Simulation summary

crystal, space group, system, theory, remark, result
Cd8Pt, "I4/mmm, no. 139", -, optPBE-vdW, -, volume 21.3 Å³/atom
Br2Cl4KMoRb, "C2, no. 5", "+2.4% uniaxial strain along [001], other dimensions held", MACE-MPA-0 (machine-learned potential), -, "energy relative to the unstrained cell 0.911 meV/atom; uniaxial stress, positive in tension 0.352 GPa"
Ba2CoNPt, "P4/mmm, no. 123", at 4 GPa, PBEsol+DMFT, -, largest lasting moment of a d shell in the paramagnet 1.497 μB; largest instantaneous moment of a d shell 1.891 μB
Ga2Pd9Ta, "I4/mmm, no. 139", I4/mmm order with 67% unlike pairs, HSE06, doubtful: it includes the strain energy of another functional's geometry, energy of formation -0.65 eV/atom
Al5CoNbRu5, "I-4m2, no. 119", -, PBEsol, -, energy of formation -0.63 eV/atom
FePdPt2Ni4, P-4m2, -, PBEsol+SOC, -, "density of states within about 0.4 eV of the Fermi level 1.226 states/eV per atom; largest spin moment on one atom 2.878 μB; largest orbital moment on one atom, in size 0.093 μB"
Fe2Mn, C2/m, +3% uniaxial strain along [010], r2SCAN, -, net moment 0.00 μB/atom
Os2PuSn2, "I4/mmm, no. 139", -, HSE06, doubtful: it relaxed to a cell whose proportions differ from the given one's by over 8%, net moment 1.08 μB/atom
GeMn6Si3, "R3m, no. 160", -, SOGGA, -, density of states within about 0.2 eV of the Fermi level 0.930 states/eV per atom; spin polarisation near the Fermi level 64.57 %; largest spin moment on one atom 1.020 μB
GeSi7Sn6, "Imm2, no. 44", -, r2SCAN, -, energy of formation 0.15 eV/atom
VRuCoSi3, Pmm2, -, RPA@r2SCAN, -, energy of formation -0.26 eV/atom
Ag2Cu5, "I4/mmm, no. 139", started as I4/mmm, SevenNet-l3i5 (machine-learned potential), -, energy of formation 0.04 eV/atom
TaMnPtRh, I-4m2, -, PET-OMat-S (machine-learned potential), -, elastic Debye temperature 328.3 K
VS2, Fd-3m, -, MS-PBEl, -, net moment 0.33 μB/atom
Co6NiPt, "Pmm2, no. 25", -, PBEsol, -, volume 11.1 Å³/atom
Rh7Zn, "Fm-3m, no. 225", -, HSE12, -, shear modulus (Hill average) 141.7 GPa; Young's modulus (Hill average) 362.0 GPa; elastic constant C11 411.6 GPa; elastic constant C12 201.0 GPa; elastic constant C44 172.8 GPa; Poisson's ratio (Hill average) 0.278